Computed values

At the r²SCAN level, orthorhombic intermetallic MgInGa (#38) shows a mean Bader basin volume (Mg) of 7.4 Å³, a mean Bader basin volume (In) of 29.3 Å³ and a mean Bader basin volume (Ga) of 26.3 Å³. According to r²SCAN, orthorhombic barium chromium oxide (Ba3CrO6) (#36) has a shear modulus of 15.6 GPa, a Young's modulus of 40.9 GPa, a Poisson ratio of 0.32, a density of 4.61 g/cm³, a hydrostatic bulk modulus of 36.1 GPa and a universal anisotropy index of 0.34.